DFT results

## Ru in place of one Ni atom 0.7 Å below the Ni-terminated δ-Ni2Si(100) surface, axes b < a < c
r²SCAN+rVV10 on rescaled rev-vdW-DF2 geometries results
remark: the same calculation in rev-vdW-DF2 missed its lab check on pure metals
segregation energy relative to the equivalent site 3.8 Å below the surface (negative if this site is favored): 0.33 eV

## (1̄31) twin boundary in m-HfO₂
DFT-r2SCAN results
radius of the largest interstitial hole, to the nearest nucleus: 2.29 Å